First-principles data

AgCuI2 (space group P3m1), (11-20) surface, 10.8 Å film by DFT-PBEsol => calculated E_g^dir 1.392 eV
Li3AuS2 (space group Ibam), (010) surface, 11.2 Å film by DFT-PBEsol => CBM depth below vacuum 2.11 eV
chalcopyrite MgGeP2, (110)-oriented surface, 8.2 Å thick film by DFT (r2SCAN) => calculated E_gap 1.25 eV [experiment: bulk MgGeP2 (sphalerite, F-43m): band gap 2.0 eV]
rhombohedral MoZrLi2O6 (space group R-3, rhombohedral) by DFT (LDA) => Debye temperature from elastic constants 630.5 K